Computed values

rev-vdW-DF2 run on a bilayer of WSSe (S-W-Se from the bottom) on WSSe (Se-W-S from the bottom) in AbA BcB stacking, sites lettered from the bottom, anions in capitals, doped by two symmetric gates, carriers at 300 K, atoms held fixed (remark: not checked against measurements; rough if the carriers fill a light pocket) finished: Fermi level position with respect to the VBM for 3×10¹³ holes/cm² = -89 meV, Fermi level position with respect to the VBM for 1×10¹³ holes/cm² = -19 meV, Fermi level position with respect to the VBM for 0.3×10¹³ holes/cm² = 23 meV, Fermi level position with respect to the CBM for 0.3×10¹³ electrons/cm² = -80 meV, Fermi level position with respect to the CBM for 1×10¹³ electrons/cm² = -47 meV, Fermi level position with respect to the CBM for 3×10¹³ electrons/cm² = -13 meV
DFT-LDA run on 4-layer stack of InSe in AbbA BccB CaaC AbbA stacking, notation starts at the bottom, capitals mark anions, charge added by symmetric dual gating, carriers thermalized at 300 K, structure kept fixed (remark: not checked against measurements; rough if the carriers fill a light pocket) finished: Fermi level position with respect to the VBM for 3×10¹³ holes/cm² = 9 meV, Fermi level position with respect to the VBM for 1×10¹³ holes/cm² = 45 meV, Fermi level position with respect to the VBM for 0.3×10¹³ holes/cm² = 79 meV, Fermi level position with respect to the CBM for 0.3×10¹³ electrons/cm² = 78 meV, Fermi level position with respect to the CBM for 1×10¹³ electrons/cm² = 162 meV, Fermi level position with respect to the CBM for 3×10¹³ electrons/cm² = 429 meV
rev-vdW-DF2 with spin-orbit coupling run on 3-layer stack of BN in Ab Ca Ab stacking, notation starts at the bottom, capitals mark anions, charge added by symmetric dual gating, carriers thermalized at 300 K, structure kept fixed (remark: not checked against measurements; rough if the carriers fill a light pocket) finished: Fermi level position with respect to the VBM for 3×10¹³ holes/cm² = 12 meV, Fermi level position with respect to the VBM for 1×10¹³ holes/cm² = 48 meV, Fermi level position with respect to the VBM for 0.3×10¹³ holes/cm² = 78 meV
rev-vdW-DF2 run on H-type MoS2/WS2 heterobilayer with AbA/CbC stacking (bottom/top), stacking order: bottom → top, anions: uppercase, lattices: strained to match, doping: symmetric dual gate, carrier temperature: 300 K, geometry: fixed (remark: not checked against measurements; rough if the carriers fill a light pocket) finished: Fermi level position with respect to the VBM for 3×10¹³ holes/cm² = -60 meV, Fermi level position with respect to the VBM for 1×10¹³ holes/cm² = -4 meV, Fermi level position with respect to the VBM for 0.3×10¹³ holes/cm² = 35 meV, Fermi level position with respect to the CBM for 0.3×10¹³ electrons/cm² = -33 meV, Fermi level position with respect to the CBM for 1×10¹³ electrons/cm² = 0 meV, Fermi level position with respect to the CBM for 3×10¹³ electrons/cm² = 18 meV
r2SCAN+rVV10 run on 3-layer stack of H-MoTe2 in AbA BcB CaC stacking, notation starts at the bottom, capitals mark anions, charge added by symmetric dual gating, carriers thermalized at 300 K, structure kept fixed (remark: not checked against measurements; rough if the carriers fill a light pocket) finished: Fermi level position with respect to the VBM for 3×10¹³ holes/cm² = -2 meV, Fermi level position with respect to the VBM for 1×10¹³ holes/cm² = 27 meV, Fermi level position with respect to the VBM for 0.3×10¹³ holes/cm² = 61 meV, Fermi level position with respect to the CBM for 0.3×10¹³ electrons/cm² = -75 meV, Fermi level position with respect to the CBM for 1×10¹³ electrons/cm² = -46 meV, Fermi level position with respect to the CBM for 3×10¹³ electrons/cm² = -15 meV
r2SCAN+rVV10 run on bilayer van der Waals heterostructure of MoSe2 on WSe2 with parallel alignment and AbA CaC stacking order, stacking order: bottom → top, anions: uppercase, lattices: strained to match, doping: symmetric dual gate, carrier temperature: 300 K, geometry: fixed (remark: not checked against measurements; rough if the carriers fill a light pocket) finished: Fermi level position with respect to the VBM for 3×10¹³ holes/cm² = -49 meV, Fermi level position with respect to the VBM for 1×10¹³ holes/cm² = 2 meV, Fermi level position with respect to the VBM for 0.3×10¹³ holes/cm² = 40 meV, Fermi level position with respect to the CBM for 0.3×10¹³ electrons/cm² = -34 meV, Fermi level position with respect to the CBM for 1×10¹³ electrons/cm² = 1 meV, Fermi level position with respect to the CBM for 3×10¹³ electrons/cm² = 24 meV
DFT-LDA run on anti-aligned HfSe2 bilayer in the AbC AcB registry, notation starts at the bottom, capitals mark anions, charge added by symmetric dual gating, carriers thermalized at 300 K, structure kept fixed (remark: not checked against measurements; rough if the carriers fill a light pocket) finished: Fermi level position with respect to the VBM for 3×10¹³ holes/cm² = -148 meV, Fermi level position with respect to the VBM for 1×10¹³ holes/cm² = -56 meV, Fermi level position with respect to the VBM for 0.3×10¹³ holes/cm² = 8 meV, Fermi level position with respect to the CBM for 0.3×10¹³ electrons/cm² = -54 meV, Fermi level position with respect to the CBM for 1×10¹³ electrons/cm² = -21 meV, Fermi level position with respect to the CBM for 3×10¹³ electrons/cm² = 14 meV
DFT-LDA run on bilayer α-In2Se3 with AcBbA BcCaB stacking (tetrahedral sides facing each other), notation starts at the bottom, capitals mark anions, charge added by symmetric dual gating, carriers thermalized at 300 K, structure kept fixed (remark: not checked against measurements; rough if the carriers fill a light pocket) finished: Fermi level position with respect to the VBM for 3×10¹³ holes/cm² = 28 meV, Fermi level position with respect to the VBM for 1×10¹³ holes/cm² = 59 meV, Fermi level position with respect to the VBM for 0.3×10¹³ holes/cm² = 89 meV, Fermi level position with respect to the CBM for 0.3×10¹³ electrons/cm² = 63 meV, Fermi level position with respect to the CBM for 1×10¹³ electrons/cm² = 142 meV, Fermi level position with respect to the CBM for 3×10¹³ electrons/cm² = 400 meV
rev-vdW-DF2 run on a 4-layer stack of WS2 in AbA BcB AbA BcB stacking, sites lettered from the bottom, anions in capitals, doped by two symmetric gates, carriers at 300 K, atoms held fixed (remark: not checked against measurements; rough if the carriers fill a light pocket) finished: Fermi level position with respect to the VBM for 3×10¹³ holes/cm² = -93 meV, Fermi level position with respect to the VBM for 1×10¹³ holes/cm² = -23 meV, Fermi level position with respect to the VBM for 0.3×10¹³ holes/cm² = 20 meV, Fermi level position with respect to the CBM for 0.3×10¹³ electrons/cm² = -77 meV, Fermi level position with respect to the CBM for 1×10¹³ electrons/cm² = -44 meV, Fermi level position with respect to the CBM for 3×10¹³ electrons/cm² = -11 meV
rev-vdW-DF2 with spin-orbit coupling run on 4-monolayer-thick MoSe2 film stacked AbA/BcB/AbA/BcB from bottom to top, notation starts at the bottom, capitals mark anions, charge added by symmetric dual gating, carriers thermalized at 300 K, structure kept fixed (remark: not checked against measurements; rough if the carriers fill a light pocket) finished: Fermi level position with respect to the VBM for 3×10¹³ holes/cm² = -55 meV, Fermi level position with respect to the VBM for 1×10¹³ holes/cm² = -9 meV, Fermi level position with respect to the VBM for 0.3×10¹³ holes/cm² = 30 meV, Fermi level position with respect to the CBM for 0.3×10¹³ electrons/cm² = -62 meV, Fermi level position with respect to the CBM for 1×10¹³ electrons/cm² = -28 meV, Fermi level position with respect to the CBM for 3×10¹³ electrons/cm² = 7 meV
DFT-LDA run on 3-monolayer-thick MoS2 film stacked AbA/BcB/AbA, notation starts at the bottom, capitals mark anions, charge added by symmetric dual gating, carriers thermalized at 300 K, structure kept fixed (remark: not checked against measurements; rough if the carriers fill a light pocket) finished: Fermi level position with respect to the VBM for 3×10¹³ holes/cm² = -92 meV, Fermi level position with respect to the VBM for 1×10¹³ holes/cm² = -20 meV, Fermi level position with respect to the VBM for 0.3×10¹³ holes/cm² = 23 meV, Fermi level position with respect to the CBM for 0.3×10¹³ electrons/cm² = -72 meV, Fermi level position with respect to the CBM for 1×10¹³ electrons/cm² = -39 meV, Fermi level position with respect to the CBM for 3×10¹³ electrons/cm² = -5 meV
rev-vdW-DF2 run on AbbA BccB-stacked parallel GaSe bilayer, notation starts at the bottom, capitals mark anions, charge added by symmetric dual gating, carriers thermalized at 300 K, structure kept fixed (remark: not checked against measurements; rough if the carriers fill a light pocket) finished: Fermi level position with respect to the VBM for 3×10¹³ holes/cm² = 20 meV, Fermi level position with respect to the VBM for 1×10¹³ holes/cm² = 54 meV, Fermi level position with respect to the VBM for 0.3×10¹³ holes/cm² = 88 meV, Fermi level position with respect to the CBM for 0.3×10¹³ electrons/cm² = 68 meV, Fermi level position with respect to the CBM for 1×10¹³ electrons/cm² = 158 meV, Fermi level position with respect to the CBM for 3×10¹³ electrons/cm² = 303 meV
rev-vdW-DF2 run on a bilayer of α-In2Se3-type In2S3 (fourfold side up) on α-In2Se3-type In2S3 (fourfold side down) in AbBcA BaCcB stacking, sites lettered from the bottom, anions in capitals, doped by two symmetric gates, carriers at 300 K, atoms held fixed (remark: not checked against measurements; rough if the carriers fill a light pocket) finished: Fermi level position with respect to the VBM for 3×10¹³ holes/cm² = 38 meV, Fermi level position with respect to the VBM for 1×10¹³ holes/cm² = 68 meV, Fermi level position with respect to the VBM for 0.3×10¹³ holes/cm² = 100 meV, Fermi level position with respect to the CBM for 0.3×10¹³ electrons/cm² = 34 meV, Fermi level position with respect to the CBM for 1×10¹³ electrons/cm² = 102 meV, Fermi level position with respect to the CBM for 3×10¹³ electrons/cm² = 282 meV
r2SCAN+rVV10 run on untwisted double-layer WSe2 with staggered AbA BcB stacking order, notation starts at the bottom, capitals mark anions, charge added by symmetric dual gating, carriers thermalized at 300 K, structure kept fixed (remark: not checked against measurements; rough if the carriers fill a light pocket) finished: Fermi level position with respect to the VBM for 3×10¹³ holes/cm² = -55 meV, Fermi level position with respect to the VBM for 1×10¹³ holes/cm² = -3 meV, Fermi level position with respect to the VBM for 0.3×10¹³ holes/cm² = 36 meV, Fermi level position with respect to the CBM for 0.3×10¹³ electrons/cm² = -74 meV, Fermi level position with respect to the CBM for 1×10¹³ electrons/cm² = -41 meV, Fermi level position with respect to the CBM for 3×10¹³ electrons/cm² = -5 meV
rev-vdW-DF2 with spin-orbit coupling run on pair of parallel-oriented WSi2N4 septuple layers stacked AbBcBbA BcCaCcB from bottom to top, notation starts at the bottom, capitals mark anions, charge added by symmetric dual gating, carriers thermalized at 300 K, structure kept fixed (remark: not checked against measurements; rough if the carriers fill a light pocket) finished: Fermi level position with respect to the VBM for 3×10¹³ holes/cm² = -55 meV, Fermi level position with respect to the VBM for 1×10¹³ holes/cm² = -5 meV, Fermi level position with respect to the VBM for 0.3×10¹³ holes/cm² = 34 meV, Fermi level position with respect to the CBM for 0.3×10¹³ electrons/cm² = -14 meV, Fermi level position with respect to the CBM for 1×10¹³ electrons/cm² = 22 meV, Fermi level position with respect to the CBM for 3×10¹³ electrons/cm² = 63 meV